Calculated properties

Compound & Space group & System & Method & Remark & Result \\
\hline
a-SiO$_{2}$ functionalized with OH at 4.1 groups/nm² & - & F atom (bonded to Si) of intact adsorbed SiF2, coverage 0.69 per nm² & r2SCAN+rVV10 & one small patch, and a learned potential made the glass; the surface is metastable, as it has a lower form; at best metastable, as a reacted form is lower & internuclear distance of the fluorine-silicon bond 1.63 Å; height above the topmost non-hydrogen atom of the adsorbate-free surface 1.4 Å \\
unimolecular decomposition of HCS(g) to CH(g) and S(g) & - & - & B2GP-PLYP-D3(BJ)//ωB97X-D3(BJ) & not checked against measurements & bond dissociation energy (BDE) at 0 K 5.98 eV \\
amorphous InGaZnO4 of low density (5.24 g/cm³) & - & O atom (bonded to 2 In and 1 Zn; 3.45 Å from the defect) at interstitial H (charge -1; as H on metal; nearest metals Zn at 1.7 Å, Zn at 1.8 Å, In at 3.1 Å, In at 3.4 Å and Zn at 3.7 Å) & DFT-r2SCAN & not checked against measurements; a learned potential made the glass; the structure isn't a minimum in HSE06; usually not the lowest form at this charge; includes a lasting rearrangement of the glass; without the cell's charged background, about 0.2 eV higher per unit of positive charge; with the core hole its sign may differ & O 1s XPS binding energy shift (initial-state approximation) referenced to the mean of all O sites in the defect-free film -0.60 eV; initial-state contribution to the O 1s binding energy shift, referenced to the same atom with no defect present 0.03 eV \\
clean (0001) surface of ruthenium & - & reaction HfCl4 → HfCl3* + Cl* at a full inhibitor layer of trimethylamine (bound by NMe3 → C3H8N* + ½ H2; 3.2 per nm²), 1.57 nm² cell & r2SCAN+rVV10 & the inhibitors move aside, over an unknown barrier & d(Hf–Cl) of the reacting pair at the TS 3.03 Å; d(Hf–Ru) of the reacting pair at the TS 3.14 Å; d(Cl–Ru) of the reacting pair at the TS 2.77 Å \\
interstitial H near the interface of amorphous ZrO2 on amorphous SiO2 & - & 0.8 Å into the amorphous SiO2 from interface 1, bonded to 1 O at charge +1, bonded to 1 Zr at charge -1, Fermi level at the VBM of amorphous ZrO2, against H2 molecules & DFT-HSE06 & one site in one model; its depth differs with its charge; not checked against measurements & formation energy of the +1 charge state -3.12 eV \\
wurtzite AlN co-doped with Zn (4.17% of cation sites) and Hf (4.17% of cation sites) & - & stress-free, one quasi-random Al44Zn2Hf2N48 cell, uniform polarization reversal through the layered hexagonal structure & DFT-r2SCAN & not checked against measurements & ferroelectric switching barrier 217.0 meV per formula unit; end-point energy difference of the switching path (final minus initial) at fixed dopant arrangement 3.0 meV per formula unit; ½ΔP on switching, c-axis component 131.3 μC cm⁻² \\
normal O site near the interface of an amorphous HfO$_{2}$ film on amorphous InGaZnO$_{4}$ & - & 0.0 Å into the amorphous HfO2 from interface 1, total charge +1, reaction: O-H → H on another O, sought towards the channel's middle & DFT-r2SCAN & one path at one site in one model; may include a change elsewhere in the stack; only H's modes are counted; not checked against measurements & ZPE correction to the forward barrier (H) -0.146 eV; zero-point energy correction to the forward activation energy, with deuterium -0.103 eV; zero-point correction to the reverse barrier with hydrogen -0.146 eV; ZPE correction to the reverse activation energy (D) -0.103 eV; ZPE correction to the reaction energy (H) 0.000 eV; reaction-energy shift from zero-point motion for ²H 0.000 eV \\
gas-phase dissociative electron attachment e⁻ + SiF3(OiPr) → SiF3 + OiPr⁻ & - & - & ωB97M-V//ωB97X-D3(BJ) & not checked against measurements & 0 K thermochemical threshold energy 3.77 eV \\
CH$_{3}$C* dissociation to CH$_{2}$C* + H* on the IrAl(110) surface exposing both Al and Ir & - & - & harmonic transition-state theory on r2SCAN+rVV10//rev-vdW-DF2 & the same calculation in rev-vdW-DF2 missed its lab check on barriers & log10 of the forward rate coefficient in s⁻¹ at 200 °C 4.3; log10 of the forward rate coefficient in s⁻¹ at 300 °C 5.6; log10 of the forward rate coefficient in s⁻¹ at 400 °C 6.5; common logarithm of the rate constant of the back reaction in s⁻¹ per site, at 300 °C and unit coverages 5.1 \\
non-crystalline In-Zn oxide of metal composition In:Zn = 1:3 & - & In atom (with a share of the trapped electrons; neighbours O at 2.17, 2.22, 2.26 and 2.49 Å; nearest metal Zn at 3.07 Å; 3.99 Å from the defect) at interstitial H (charge -1; as a hydroxyl; nearest metals Zn at 2.2 Å, In at 2.4 Å, Zn at 2.5 Å, In at 2.6 Å and Zn at 2.6 Å) & DFT-r2SCAN & not checked against measurements; a learned potential made the glass; it may ionize in a larger cell; metals trap two of the electrons, and in HSE06 such forms are almost never as stable as charge +1; includes a lasting rearrangement of the glass; without the cell's charged background, about 0.2 eV higher per unit of positive charge; with the core hole its sign may differ & In 1s XPS binding energy shift (initial-state approximation) referenced to the mean of all In sites in the defect-free film 0.23 eV; initial-state contribution to the In 1s binding energy shift, referenced to the same atom with no defect present 0.15 eV \\
vacant O site near the boundary between non-crystalline HfO$_{2}$ and non-crystalline In$_{3}$GaZn$_{2}$O$_{8}$ & - & 2.9 Å into the amorphous In3GaZn2O8 from interface 1, at a site bonded to 2 Ga + 2 In & HISS & one site in one model; one charge is only metastable; the glass itself may hold the carrier; includes a wider rearrangement of the stack; not converged with the cell's size; a charge may be bound only by the small cell; a lower structure may be missing; the same calculation in HSE06 missed its lab check & Fermi level above the amorphous In$_{3}$GaZn$_{2}$O$_{8}$ VBM at which charge states +2 and +1 have equal formation energy 3.35 eV \\
monoclinic ZrO2 & P21/c & F on O's site next to a vacancy of O, charge -1, on the O site with 4 Zr at 2.15 to 2.27 Å and the O site with 3 Zr at 2.05 to 2.16 Å, atom: O with 3 Zr at 2.05 to 2.15 Å, 3.6 Å from the defect & HSE06 ΔSCF on r2SCAN geometries & such values missed their lab check & oxygen 1s core-electron binding energy minus its value at the same site in the defect-free lattice -0.50 eV; O 1s core-level shift with respect to the site-averaged pristine bulk value -0.75 eV \\
Sc-substituted wurtzite AlN (8.33% cation-site substitution) & - & (0001) film at -1% biaxial strain, one quasi-random Al44Sc4N48 cell, uniform polarization reversal through the layered hexagonal structure & DFT (LDA) & - & ½ΔP on switching, c-axis component 135.6 μC cm⁻² \\
N_O substitutional defect in the Mo(110)/m-HfO$_{2}$(010)/Mo(110) heterostructure & - & 1.4 Å from the electrode's outer plane at interface 1, at a site bonded to 2 Hf + 2 Mo, 9.4×10¹³ per cm² & DFT-r2SCAN & one site in one model & change in the electrode's Bader electron count caused by the defect -0.25; closest-neighbor bond length of the N atom, to Mo 2.07 Å; atoms-in-molecules (AIM) net charge on the nitrogen atom -1.61 e \\
HN(CH3)2 adsorbed on Ni(111) & - & - & optB88-vdW//rev-vdW-DF2 & the same calculation in rev-vdW-DF2 missed its lab check & adsorption energy E$_{ads}$ (negative = bound) -1.25 eV; formation energy relative to CH$_{4}$(g), NH$_{3}$(g) and H$_{2}$(g) 0.63 eV \\
amorphous Al$_{2}$O$_{3}$ with 7.2 OH per 100 Å² of surface & - & reaction [C6H5S]* + Mo(CO)6 → [C6H5S]Mo(CO)5* + CO at a full inhibitor layer of benzenethiol (bound by PhSH + OH* → C6H5S* + H2O; 2.7 per nm²), 1.11 nm² cell, gas at 10 Pa & transition-state theory on rev-vdW-DF2//r2SCAN+rVV10 & not checked against measurements; from a constrained structure, not a true saddle; one patch of a glass that a learned potential made; the slab has a lower form; with estimated vibrations & log10 of the net rate per site in s⁻¹ at 150 °C, for this reaction in the absence of competing ones -8.6; log10 of the net rate per site in s⁻¹ at 250 °C, for this reaction in the absence of competing ones -7.1; log10 of the net rate per site in s⁻¹ at 350 °C, for this reaction in the absence of competing ones -5.9 \\